Simulation summary

a free-standing (112) slab of tetragonal (P42/nmc) Hf0.5Zr0.5O2 with 8 cation layers (indexed with a = 3.6 Å, b = 3.6 Å, c = 5.2 Å, alternating Hf/Zr layers, coverage of 3 H2O per 37 Å² surface cell on each side) was studied in LDA on r2SCAN+rVV10 geometries (remark: the same calculation in r2SCAN+rVV10 missed its lab check; it may have no barrier to the lower form; rough, as the bare film leaves this phase; only metastable), where its ΔE_ads per H2O vs. the bare slab (exothermic if negative) equals -1.638 eV.

Within PBEsol on r2SCAN+rVV10 geometries, an unsupported 8-cation-layer (011) slab cleaved from ferroelectric o-HfO2 (Pca21) (c as the polar axis, uptake of 1 HCl per surface in a 37 Å² cell) (remark: not checked against measurements; includes the effect of the field from its faces' net charge; it may have no barrier to the lower form; rough, as the bare film leaves this phase; only metastable) is found to have a ΔE_ads per HCl vs. the bare slab (exothermic if negative) of -1.322 eV.

Within r2SCAN on r2SCAN+rVV10 geometries, an unsupported 2-cation-layer (001) slab cleaved from ferroelectric o-ZrO2 (Pca21) (polar axis: c, cell area: 27 Å², H2O uptake: 2 per face per cell, face labels: as-cut polarization) (remark: the same calculation in r2SCAN+rVV10 missed its lab check; the film left that phase as it relaxed, and what it became depends on the search; rough, as the bare film leaves this phase) is found to have a ΔE_ads per H2O vs. the bare slab (exothermic if negative) of -1.291 eV.